First-principles data

r2SCAN meta-GGA predicts that HfNb7C2N6 [Pmm2] has a longest center-to-vertex distance in the Nb coordination polyhedron of 2.327 Å.
MACE-MPA-0 (machine-learned potential) predicts that Mn2Fe3PtNi4 [P4mm] has a shear modulus (VRH average) of 70.19 GPa, an aggregate Young's modulus Y (VRH) of 181.4 GPa, an elastic stiffness coefficient c$_{11}$ of 238.3 GPa, an elastic stiffness coefficient c$_{12}$ of 40.51 GPa, an elastic stiffness coefficient c$_{13}$ of 143.5 GPa and an elastic stiffness coefficient c$_{33}$ of 232.5 GPa.